Calculated properties

RuCoB2 (space group P21/m) by PBEsol → ⟨dNN⟩ (Ru site, 7-fold coordination) 2.224 Å
Ti2IrRuSi4 (space group Pm) by PBEsol → ⟨dNN⟩ (Ru site, 7-fold coordination) 2.545 Å